Formula & Method & d_min(Al–Co), adsorbate Al to surface Co [angstrom] & Shortest aluminum-aluminum bond from adsorbate to surface [angstrom] & Internal Al-C bond length of the adsorbate [angstrom] & Internal C-H bond length of the adsorbate [angstrom] \\
\hline
Al(CH3) on the mixed aluminum/cobalt-terminated CoAl (110) surface & rev-vdW-DF2 & 2.37 & 2.78 & 1.96 & 1.10 \\